Simulation summary

* orthorhombic zirconium molybdate: DFT-r2SCAN maximum Pockels coefficient r_max 3.26 pm/V, largest product of the cubed refractive index and the Pockels coefficient 20.0 pm/V, highest n³r normalized by the relative permittivity in the field direction 1.68 pm/V
* GaTaO4 in Pnc2: DFT-r2SCAN maximum Pockels coefficient r_max 5.19 pm/V, largest product of the cubed refractive index and the Pockels coefficient 49.2 pm/V, highest n³r normalized by the relative permittivity in the field direction 2.53 pm/V
* Tl3PO4 in P63: DFT-r2SCAN maximum Pockels coefficient r_max 8.58 pm/V, largest product of the cubed refractive index and the Pockels coefficient 79.6 pm/V, highest n³r normalized by the relative permittivity in the field direction 4.46 pm/V
* tetragonal CaAg₂TiS₄ in I4̄2m, tetragonal: DFT-r2SCAN maximum Pockels coefficient r_max 7.01 pm/V, largest product of the cubed refractive index and the Pockels coefficient 115 pm/V, highest n³r normalized by the relative permittivity in the field direction 11.6 pm/V